When the oxidative attack of peracetic acid on the Si–Sn bond of SiH3–SnH3 (a cluster mimicking SiGeSn) in aqueous medium (3 further explicit waters, etchant at 1 mol/L, multistep oxidation) is calculated with ωB97M-V/SMD//B3LYP-D4 (remark: this method missed its lab check), the Gibbs energy of the reactant complex relative to the separated reactants (25 °C) is 23.8 kJ/mol, the Gibbs energy of the intermediate relative to the separated reactants (adduct, 25 °C) is 83.7 kJ/mol, the Gibbs energy of the second transition state relative to the separated reactants (Sn-O forms, Si-Sn breaks, O-O breaks and H transfer, 25 °C) is 101.6 kJ/mol and the Gibbs energy of the product complex relative to the separated reactants (25 °C) is -406.1 kJ/mol.

When the gas-phase ligand exchange Si(CH3)(OCH3)3 + Al(CH3)3 → Si(CH3)2(OCH3)2 + Al(CH3O)(CH3)2 is calculated with transition-state theory with Eckart tunneling on PW6B95-D3(BJ)//ωB97X-D3(BJ) (remark: not checked against measurements), the log10 of the rate constant in cm³ molecule⁻¹ s⁻¹ (100 °C, high-pressure limit) is -21.1, the log10 of the rate constant in cm³ molecule⁻¹ s⁻¹ (200 °C, high-pressure limit) is -20.2, the log10 of the rate constant in cm³ molecule⁻¹ s⁻¹ (300 °C, high-pressure limit) is -19.5 and the log10 of the rate constant in cm³ molecule⁻¹ s⁻¹ (400 °C, high-pressure limit) is -19.0.

We ran PBEsol on r2SCAN+rVV10 geometries on Mg_Hf at the 180° domain wall on (100) in polar orthorhombic Hf0.5Zr0.5O2 (space group Pca2_1) (with the tetragonal pattern reversed and the polar layers in register, cations ordered in planes that alternate along c, charge -2, defect at (0, 0, 0) of the non-polar parent's cell, one defect per 51 Å² of wall) (remark: not checked against measurements; uncorrected for its images' field, which can attract the wall) and found that its size of its energy difference between the two domains is 0.009 eV.

We ran LAK ΔSCF on r2SCAN geometries on an O atom (neighbours Ga at 1.84 Å (which has 4 O), Ga at 1.86 Å (4 O), In at 2.13 Å (5 O); 2.41 Å from the defect) at an O vacancy (charge +2; the missing O was bonded to 2 In and 1 Ga; nearest metals Ga at 2.1 Å, In at 2.2 Å, In at 2.3 Å, In at 3.1 Å and Zn at 3.4 Å) in amorphous phase of In-Ga-Zn-O with 3:1:1 cation stoichiometry (remark: not checked against measurements; a learned potential made the glass; without the cell's charged background, about 0.2 eV higher per unit of positive charge) and found that its core-level O 1s binding-energy shift (relative to its element's mean in the defect-free film) is 0.63 eV.